Simulation summary

With ωB97M-V//r2SCAN+rVV10, we obtain for iPrOH adsorbed on amorphous SiO2 with 4.1 OH per nm² (coverage 0.69 per nm², intact) (remark: the same calculation in r2SCAN+rVV10 missed its lab check; one small patch, and a learned potential made the glass; the surface is metastable, as it has a lower form) an adsorption energy (negative if bound) of -1.06 eV.